Sn2 cluster on Ag(111) (lowest in energy among the flat-lying isomers) was studied in r2SCAN+rVV10, where its shortest Sn-Sn distance within the cluster equals 2.87 Å, its shortest distance to a surface Ag atom equals 2.80 Å, its net Bader charge on the cluster equals 0.39 e, its net Hirshfeld spin moment on the cluster equals 0.0 μB and its adhesion energy against the free cluster frozen in this shape (positive if bound) equals 4.16 eV.
Within r2SCAN+rVV10, a 6-atom Sn cluster on W(110), with half a layer of O in threefold hollows (2×1) (lowest heaped or upright form) is found to have a shortest Sn-Sn distance within the cluster of 2.83 Å, a shortest distance to a surface O atom of 2.18 Å, a net Bader charge on the cluster of 1.23 e, a net Hirshfeld spin moment on the cluster of 0.0 μB and an adhesion energy against the free cluster frozen in this shape (positive if bound) of 9.11 eV.
tin cluster (n = 3) on a bare TaC(100) substrate (lowest in energy among the flat-lying isomers) was studied in r2SCAN+rVV10, where its shortest Sn-Sn distance within the cluster equals 3.21 Å, its shortest distance to a surface C atom equals 2.23 Å, its net Bader charge on the cluster equals 0.39 e, its net Hirshfeld spin moment on the cluster equals 0.0 μB and its adhesion energy against the free cluster frozen in this shape (positive if bound) equals 7.39 eV.
a 3-atom Sn cluster on the bare, p(2×2)-reconstructed Ge(100) surface with buckled dimers (lowest in energy among the flat-lying isomers) was studied in r2SCAN+rVV10 (remark: the flat form isn't level), where its shortest Sn-Sn distance within the cluster equals 3.09 Å, its shortest distance to a surface Ge atom equals 2.74 Å, its net Bader charge on the cluster equals 0.86 e, its net Hirshfeld spin moment on the cluster equals 0.0 μB and its adhesion energy against the free cluster frozen in this shape (positive if bound) equals 6.76 eV.
a 4-atom Sn cluster on bare RuO2(110) (lowest flat-lying form) was studied in PBEsol (remark: the slab's magnetism may be an artefact), where its shortest Sn-Sn distance within the cluster equals 2.96 Å, its shortest distance to a surface O atom equals 2.07 Å, its net Bader charge on the cluster equals 3.15 e, its net Hirshfeld spin moment on the cluster equals 0.0 μB and its adhesion energy against the free cluster frozen in this shape (positive if bound) equals 8.81 eV.